First-principles data

near-interface regular oxygen atom, a-HfO₂ on a-In₂O₃, 1.6 Å into the amorphous In2O3 from interface 2, total charge +1, reaction: O-H → H on another O, sought towards the channel's middle by HISS (remark: one path at one site in one model; the reactants have a lower arrangement; not checked against measurements) => forward barrier height 0.52 eV, energy change of the reaction (products minus reactants) -0.12 eV